compound, system, theory, remark, result
Ru at the coincidence interface of Ir(111) with Ti-terminated TiN(111), "one solute atom per 1.02 nm², matched at 16:13 surface cells, rotated by 13.9°, TiN strained by 0.8% and 0.8%", r2SCAN meta-GGA, "not checked against measurements; an idealized interface, with no sites tried inside the TiN", segregation energy at the preferred site with respect to the substitutional position in bulk Ir (negative = exothermic) 0.04 eV
Ir (fcc) sigma-3 (112)[1-10] symmetric tilt grain boundary containing Si, "substituting for Ir 0.5 Å from the boundary plane, one solute atom per 0.72 nm²", r2SCAN meta-GGA, this method missed its lab check, "ΔE_seg (bulk Ir substitutional reference, negative = exothermic segregation) -0.39 eV"